Computed values

Q: What does PBE+D3 give for GaInSb2 (P3m1, no. 156) (+1% uniaxial strain along [11-20])?
A: The lowest ω_opt(Γ) (< 0 if imaginary) is 60.85 cm-1.

Q: What does PET-OMat-S (machine-learned potential) give for SnSi3C4 (P3m1) (+1% biaxial strain in the (0001) plane)?
A: The mean atomic volume is 12.1 A^3/atom.

Q: What does LDA give for an ultrathin sheet of MoCrO6 (-1% biaxial strain in its plane)?
A: The harmonic mean of the directional hole effective masses is 0.996 mₑ, the energy difference ΔE with respect to the unstrained lattice is 1.437 meV per atom and the mean normal membrane stress (tension positive) is -1.404 N/m.

Task: estimate the r²SCAN result for Cu2BaPAs (I4mm, no. 107).
Answer: near-Fermi-level density of states (DOS, window half-width ≈ 0.2 eV) 0.453 states/eV per atom

Task: estimate the PBEsol result for manganese metal (Mn) (Fm-3m, no. 225).
Answer: crystallographic density D_x 8.814 g/cm³, average nearest-neighbour interatomic distance 2.446 Å, a 3.459 Å and mean distance d_avg of the 12 nearest atoms from the Mn site 2.446 Å
Measurements on Mn (I-43m) find a density of 7.3 g/cm³ (near STP).

Task: estimate the PET-MAD-S 1.6 (machine-learned potential) result for InAlPBi (Pmm2, no. 25) (remark: without LO-TO splitting).
Answer: top zone-centre optical mode 361 cm-1

Q: What does PET-OMat-S+D3(BJ) (machine-learned potential) give for TiZrHf2S8 (P2/m, no. 10) (+3% uniaxial strain along [010])?
A: The mean atomic volume is 21.2 A^3/atom.

Q: What does PBEsol give for WRu3O8 (R-3, no. 148) (+0.8% biaxial strain in the (0001) plane)?
A: The perpendicular strain ε_⊥ along the (0001) normal is -0.795 %.